Relaxed structures from a DFT study of the aqueous cleavage of the Sc-O bond of Sc(OH)2(H2O)-OSc(OH)2(H2O) (a cluster model of Sc2O3) by HCl; 3 further explicit waters, its parts already together

They can include metastable forms and fragments. Learned potentials proposed many of the starting structures.

An intermediate (1 Cl, 15 H, 10 O and 2 Sc atoms, singlet), relaxed in B3LYP-D4 in a continuum of water:
28
pbc="F F F"
O -1.201 -0.842 -1.629
Sc 0.031 -1.64 0.026
O 1.71 -1.183 -1.01
O 0.72 -2.781 1.474
O -0.015 0.223 0.958
Sc 0.026 2.193 0.178
O -2.069 -2.012 0.891
O -1.31 1.662 -1.265
O -1.235 2.933 1.52
Cl 0.601 4.338 -1.064
O 1.659 2.697 1.716
O 1.847 1.381 -0.847
O -0.386 -3.532 -1.161
H -2.087 -1.201 -1.785
H 2.55 -1.606 -0.782
H -1.3 0.185 -1.544
H -2.12 -2.163 1.848
H -2.75 -1.348 0.696
H -1.386 2.2 -2.066
H 1.529 3.488 2.263
H -0.974 3.295 2.378
H -0.48 0.214 1.808
H 0.396 -3.635 1.791
H 2.568 2.756 1.382
H 1.858 0.366 -0.961
H 2.079 1.771 -1.702
H -0.449 -3.463 -2.127
H 0.188 -4.296 -0.987

The products' complex (1 Cl, 15 H, 10 O and 2 Sc atoms, singlet), relaxed in B3LYP-D4 in a continuum of water:
28
pbc="F F F"
O -0.178 -1.699 1.419
Sc -0.975 -2.184 -0.363
O -0.145 -1.224 -1.923
O -2.415 -0.588 -0.205
O 0.59 -3.804 -0.436
Sc 0.301 2.349 0.18
O 0.655 3.791 -1.122
O 1.181 0.81 -1.09
O -1.54 1.761 -0.414
Cl -0.372 3.892 2.045
O 0.309 0.798 1.781
O 2.495 2.492 0.839
O -2.318 -3.59 -0.652
H 0.448 -2.273 1.882
H 0.288 -1.678 -2.659
H 2.088 0.525 -0.907
H 0.562 4.734 -0.931
H 0.125 -0.2 1.65
H 0.672 -0.006 -1.443
H -0.07 1.046 2.636
H -1.967 2.222 -1.15
H 0.549 -4.44 -1.169
H -3.074 -0.61 0.505
H -2.078 0.397 -0.285
H 2.916 3.364 0.773
H 2.714 2.16 1.724
H 1.523 -3.547 -0.362
H -2.288 -4.499 -0.324

The reactants' complex (1 Cl, 15 H, 10 O and 2 Sc atoms, singlet), relaxed in B3LYP-D4 in a continuum of water:
28
pbc="F F F"
O -2.506 0.589 -1.4
Sc -2.108 -0.242 0.587
O -3.871 0.159 1.321
O -1.614 -1.949 -0.318
O -0.482 1.044 0.645
Sc 1.157 0.86 -0.666
O -0.115 0.851 -2.238
O 0.993 -1.396 -0.463
O 1.819 2.715 -0.722
Cl 1.564 -1.995 2.612
O -1.35 -0.98 2.526
O 2.492 0.546 1.133
O 2.904 0.187 -1.906
H -2.96 1.445 -1.431
H -4.732 -0.172 1.031
H -2.019 -2.207 -1.158
H 1.278 -1.737 0.415
H 0.088 0.432 -3.086
H 0.032 -1.68 -0.518
H 2.535 3.072 -0.179
H 3.286 0.799 -2.555
H -0.263 1.431 1.505
H -0.415 -1.319 2.578
H -1.895 -1.606 3.029
H 2.634 1.315 1.706
H -1.584 0.725 -1.843
H 2.256 -0.208 1.732
H 2.873 -0.682 -2.337
